Calculations on NiGa on AlGaN2(000-1) with r2SCAN with HSE06 band edges (remark: this method failed its lab check) yield an electron Schottky barrier of 2.05 eV and a hole Schottky barrier of 2.13 eV.
Calculations on rhombohedral Bi(0001)/trigonal PtS2(0001) with r2SCAN+rVV10 with HSE06 band edges (remark: this method failed a lab check: a barrier's change between two metals on one substrate) yield an electron Schottky barrier of 0.27 eV and a hole Schottky barrier of 0.93 eV.